diamond cubic Si (space group Fd-3m), interstitial Nb, charge +2, spin 3/2, about Td symmetry, nucleus: Si with 4 Si at 2.36 Å, 9.73 Å from the atom with the most spin, mean of 12 alike / r2SCAN on HSE06 geometries (remark: sensitive to the k-mesh; the isotropic part lacks core polarization) / ²⁹Si a_iso: -0.93 MHz / anisotropic ²⁹Si hyperfine constant b (A∥ = a + 2b): -0.17 MHz